Simulation summary

Within r2SCAN+rVV10, the (0001) surface of Bi2Si3O9 (P63/m) is found to have an E_vac − E_VBM of 4.7 eV. The (210) surface of SiSe (Pnma) was studied in r2SCAN+rVV10, where its E_vac − E_VBM equals 5.5 eV. The (001) facet of Zn2Si2SbAs3 (C2, no. 5) was studied in DFT (r2SCAN), where its E_vac − E_VBM equals 4.8 eV. Within DFT (r2SCAN), the (100) facet of SrSiN2 (P2_1/c, no. 14) is found to have an E_vac − E_VBM of 2.3 eV. Within DFT (r2SCAN), the (010) facet of Na4GaAl2Si3O12Cl (Cc, no. 9) is found to have an E_vac − E_VBM of 6.1 eV. Within DFT (r2SCAN), the (100) facet of CdSiN2 (Pna2_1, no. 33) is found to have an E_vac − E_VBM of 5.2 eV. Within r2SCAN+rVV10, the (100) facet of Sb2OSe2 (C2/m, no. 12) is found to have an E_vac − E_VBM of 5.3 eV. Within r2SCAN+rVV10, the (100) facet of BaCu2O2 (I4_1/amd, no. 141) is found to have an E_vac − E_VBM of 3.5 eV. The (001) facet of antimony oxysulfide (Sb2OS2) (P4/nmm, no. 129) was studied in r2SCAN+rVV10, where its E_vac − E_VBM equals 4.6 eV. Within DFT (r2SCAN), the (023) facet of LiNb2O5 (Cmcm, no. 63) is found to have an E_vac − E_VBM of 3.4 eV. Within DFT (r2SCAN), the (001) surface of BaLa2O4 (Pnma) is found to have an E_vac − E_VBM of 4.5 eV. Within r2SCAN+rVV10, the (001) surface of orthorhombic PdS2 (Pbca) is found to have an E_vac − E_VBM of 5.1 eV.